ordered Mg0.5Zn0.5SnO2 in P4mm was studied in PBE+D3(BJ), where its me* equals 0.38 m_e.
sodium hexafluoroarsenate (NaAsF6) in Fm-3m was studied in GGA-PBE, where its me* equals 0.94 m_e.
Sr2AlNbO6 in I4/m was studied in AM05, where its me* equals 0.87 m_e.
Within r²SCAN, HfZrO4 in P-4m2 is found to have a me* of 0.84 m_e.
Within PBE+D3(BJ), ordered W0.75Mo0.25S2 in P-6m2 (+1.5% (0001) biaxial strain) is found to have a me* of 0.64 m_e.
yttrium niobate (YNbO4) in P2/c was studied in LDA, where its me* equals 1.90 m_e.
Be4 Cd1 Se5 in I-4m2 was studied in GGA-PBE, where its me* equals 0.25 m_e.
Pb1 S2 Zn1 in P63mc (in the unit cell of PbZnSe2) was studied in GGA-PBE, where its me* equals 0.38 m_e.
F2 H2 In1 Li1 in R3m was studied in PBE+D3(BJ), where its me* equals 0.53 m_e.
Within GGA-PBEsol, Cd2 La1 O6 Sb1 in R-3 is found to have a me* of 0.33 m_e.
Br4 K1 Sc1 in Cmmm (under +3% shear between [001] and [100]) was studied in GGA-PBE (remark: doubtful), where its me* equals 1.83 m_e.
ordered LiTa0.5Nb0.5O3 in R3 was studied in GGA-PBE (remark: doubtful), where its me* equals 1.40 m_e.
Within r²SCAN, Bi1 Cu1 F4 in R-3m is found to have a me* of 0.90 m_e.
Within GLLB-SC, SrCaTe2 in P4/mmm (remark: doubtful) is found to have a me* of 0.37 m_e.
Within GGA-PBE, Ge1 Si2 in P-3m1 is found to have a me* of 0.29 m_e.
Al2 Ga2 O8 Si1 in C2/m (uniaxially strained by +1.6% along [100]) was studied in LDA, where its me* equals 0.38 m_e.
Within WC, MgCdZn2S4 in Amm2 is found to have a me* of 0.17 m_e.
Within r²SCAN, Ca4 Ge1 N4 in P21/c (+1.5% (010) biaxial strain) is found to have a me* of 0.37 m_e.
An atomically thin sheet of ordered Hf0.5Ti0.5S2 was studied in GGA-PBEsol (remark: doubtful), where its me* equals 0.40 m_e.
Within GGA-PBE, ordered SrHf0.5Zr0.5O3 in P4mm is found to have a me* of 0.60 m_e.
LuYAl2O6 in P4/mmm was studied in GGA-PBEsol, where its me* equals 0.45 m_e.
Within BLYP, CdZnTe2 in P3m1 (+1% biaxial strain in the (0001) plane) is found to have a me* of 0.04 m_e.
Ba2SrTi3O9 in P-3m1 (-1% uniaxial strain along [11-20]) was studied in vdW-DF2, where its me* equals 0.61 m_e.
Within SCAN, ScSbSeTe2 in P21/m is found to have a me* of 0.64 m_e.
K3 Nb1 O9 Ta2 in P4/mmm (under +6.75% shear between [100] and [001]) was studied in r²SCAN, where its me* equals 0.44 m_e.
Within GGA-PBEsol, Ba1 Ge3 O9 Sn1 in P-6c2 (+1.2% (10-10) biaxial strain) is found to have a me* of 0.37 m_e.
Zn6SSe5 in R3 was studied in optB88-vdW, where its me* equals 0.10 m_e.
ordered WS0.5Se0.5Te in P3m1 (pressurized to 1 GPa) was studied in LDA, where its me* equals 0.42 m_e.
Ge2 Lu2 O5 in P-3m1 (pressurized to 8 GPa) was studied in r²SCAN, where its me* equals 0.38 m_e.
ordered Mg0.75Zn0.25Se in R-3m was studied in rev-vdW-DF2, where its me* equals 0.24 m_e.
Ge2 O6 Ti1 in C222 was studied in GGA-PBEsol, where its me* equals 1.92 m_e.
O6 Sc1 Sr2 Ta1 in P4/mmm (under +5.4% shear between [110] and [001]) was studied in GGA-PBEsol (remark: doubtful), where its me* equals 0.43 m_e.